{"compound": "ScAuPb5", "space_group": "P4/mmm", "method": "PET-OMAD-S (machine-learned potential)", "ΔEf [eV/atom]": -0.04}
{"compound": "Sn₄Ge₁₀SiC", "space_group": "No. 1", "method": "MS2", "remark": "doubtful: it includes the strain energy of another functional's geometry", "ΔEf [eV/atom]": 0.19}
{"compound": "Sb4SeTe5", "space_group": "Imm2", "method": "SevenNet-l3i5 (machine-learned potential)", "ΔEf [eV/atom]": -0.03}
{"compound": "Sn₃Ge₇Si₂", "space_group": "No. 8", "method": "SCAN", "remark": "doubtful: it includes the strain energy of another functional's geometry", "ΔEf [eV/atom]": 0.11}
{"compound": "MgNiC₂", "space_group": "No. 129", "method": "PET-OMat-S (machine-learned potential)", "ΔEf [eV/atom]": 0.20}
{"compound": "Ca₈Zn₆CdSn", "space_group": "No. 65", "method": "PBEsol", "ΔEf [eV/atom]": -0.29}
{"compound": "Ba₂Sr₂SiGe", "space_group": "No. 115", "method": "PBEsol", "ΔEf [eV/atom]": -0.40}
{"compound": "Mg₆MnO₈", "space_group": "No. 225", "method": "vdW-DF-C09", "remark": "doubtful: it includes the strain energy of another functional's geometry", "ΔEf [eV/atom]": -2.81}
{"compound": "MnVRh10", "space_group": "Imm2", "method": "OFR2", "remark": "not the ground state; doubtful: it includes the strain energy of another functional's geometry", "ΔEf [eV/atom]": -0.15}
{"compound": "YPd₅Al₂", "space_group": "No. 139", "method": "PBEsol", "ΔEf [eV/atom]": -0.95}
{"compound": "Ti7Ru", "space_group": "I4/mmm", "method": "r2SCAN", "ΔEf [eV/atom]": -0.13}
{"compound": "Zr₃Pd₂Si₃", "space_group": "No. 63", "method": "r2SCAN", "ΔEf [eV/atom]": -1.00}
{"compound": "Ca₄AuO₅", "space_group": "No. 87", "method": "PBEsol", "ΔEf [eV/atom]": -2.39}
{"compound": "In₂AlPAs₂", "space_group": "No. 6", "method": "LDA", "remark": "doubtful: it includes the strain energy of another functional's geometry", "ΔEf [eV/atom]": -0.29}
{"compound": "Rh₆Pt", "space_group": "No. 12", "method": "MS1", "ΔEf [eV/atom]": -0.02}
{"compound": "Hf₃Cu₄SiGe", "space_group": "No. 174", "method": "HSE06", "remark": "doubtful: it includes the strain energy of another functional's geometry", "ΔEf [eV/atom]": -0.49}
{"compound": "Ag₂InGaSe₄", "space_group": "No. 82", "method": "r2SCAN", "ΔEf [eV/atom]": -0.44}
{"compound": "Ta₃ReS₆Se₂", "space_group": "No. 44", "method": "r2SCAN", "remark": "doubtful: it includes the strain energy of another functional's geometry", "ΔEf [eV/atom]": -1.02}
{"compound": "Mg2Au2Ga", "space_group": "Immm", "method": "PBEsol", "ΔEf [eV/atom]": -0.45}
{"compound": "Fe11Si5", "space_group": "Pm-3m", "method": "r2SCAN", "ΔEf [eV/atom]": -0.17}
{"compound": "Pb₄CdS₃Se₂", "space_group": "No. 160", "method": "SCAN+rVV10", "remark": "doubtful: it includes the strain energy of another functional's geometry", "ΔEf [eV/atom]": -0.60}
{"compound": "In₄Al₃P₆Sb", "space_group": "No. 160", "method": "PBEsol", "ΔEf [eV/atom]": -0.27}
{"compound": "BaO4", "space_group": "C2/c", "method": "SevenNet-l3i5 (machine-learned potential)", "remark": "doubtful: it relaxed to a cell whose proportions differ from the given one's by over 8%", "ΔEf [eV/atom]": -1.11}
{"compound": "CrAg₅P", "space_group": "No. 123", "method": "PBEsol", "remark": "not the ground state", "ΔEf [eV/atom]": 0.29}